Calculated properties

When a C atom (bonded to 3 H and Ga; C-Ga 1.99 Å) of intact adsorbed GaMe3 on amorphous HfO2 with 6.7 F atoms/nm² (adsorbate coverage of 0.84 per nm²) is calculated with r²SCAN+rVV10 (remark: one small patch, and a learned potential made the glass; the surface is metastable, as it has a lower form), the d_C-H is 1.09 Å and the height relative to the topmost heavy atom of the surface before adsorption is -0.7 Å.
We ran r²SCAN+rVV10 on a C atom (in C4H10GaO3; bonded to 3 H and C) of the adsorbed product of the step O-GaEt2* + O3 → O-GaEt(CH2CH2-OOOH)* (earlier: GaEt3 binds at O-H and loses Et as C2H6) on SiO2(101) (α-cristobalite, single SiOH: 4.9 nm⁻²) (adsorbate coverage of 0.61 per nm²) (remark: the product may have lower forms) and found that its d_C-H is 1.09 Å, its bond distance R(C–C) is 1.53 Å and its height relative to the topmost heavy atom of the surface before adsorption is 2.9 Å.